Compound	Symmetry	Case	Method	τ_4ph⁻¹/τ_tot⁻¹ for heat-carrying modes (r2SCAN-BTE, T = 300 K) [%]	Λ at κ_cum/κL = 0.5 (r2SCAN phonon BTE, 300 K) [nm]
rhombohedral La6MoO12	R-3	temperature: 300	DFT-r2SCAN	6	39.1